Calculated properties

MACE-MPA-0 (machine-learned potential) predicts that zirconium titanium niobium germanide (ZrTiNb2Ge2) (Fmm2, #42) has a volume of 18.1 Å³/atom.
vdW-DF-cx predicts that La2Rh3AuSb4 (C222) has a density of states within about 0.4 eV of the Fermi level of 0.509 states/eV per atom.
OFR2 gives Zr4Ag intermetallic (I4/mmm, #139) a density of states within about 0.4 eV of the Fermi level of 1.020 states/eV per atom.
HSE06 gives strontium palladium antimonide (SrPd2Sb2) (P4/nmm, #129) a density of states within about 0.2 eV of the Fermi level of 0.363 states/eV per atom.
PBEsol gives a two-dimensional structure of ordered Ga0.5Al0.5Se a theoretical widest gap near the Fermi level of 2.058 eV and a theoretical gap between filled and empty levels of 2.058 eV.
HSE06 gives P substituting for B (7-fold site) in alpha-B (R-3m) (1 in 48) a theoretical widest gap near the Fermi level of 1.539 eV and a theoretical gap between filled and empty levels of 1.539 eV. Experimentally, undoped B (phase not stated) has a band gap of 1.5 eV (approximate).
LDA gives the (010) surface plane of indium bismuth sulfide (InBiS2) (C2/m, #12) (thickness t = 9.3 Å) (remark: doubtful: it includes the strain energy of another functional's geometry) a surface energy of 0.59 J/m2.
r2SCAN+rVV10 predicts that Sc4AlN3 (P63/mmc) has a formation energy of -1.81 eV/atom.
HSE06 predicts that the (001) surface plane of cadmium zirconium fluoride (CdZrF6) (Fm-3m, #225) (thickness t = 8.4 Å) has a theoretical band gap of 7.74 eV.
r2SCAN+rVV10 predicts that Ba3Sc2WO9 (P-3m1) has a theoretical widest gap near the Fermi level of 2.868 eV and a theoretical gap between filled and empty levels of 2.868 eV.
r2SCAN gives the (110) surface plane of NbMo2Pt intermetallic (Ama2, #40) (thickness t = 4.1 Å) a surface energy of 2.68 J/m2.
r2SCAN gives the (100) surface plane of Ca4Zn3In intermetallic (I4/mmm, #139) (thickness t = 7.8 Å) a surface energy of 0.77 J/m2.